2H-aluminium nitride, Re-on-Al substitution (Re<sub>Al</sub>), charge -1, spin 5/2, about C3v symmetry, nucleus: Al with 4 N at 1.85 to 1.90 Å, 3.02 Å from the atom with the most spin, mean of 9 alike
functional: HSE
remark: the isotropic part lacks core polarization
²⁷Al Fermi contact coupling A<sub>iso</sub>: 3.13 MHz
²⁷Al anisotropic hyperfine constant b (A∥ = a + 2b): -0.42 MHz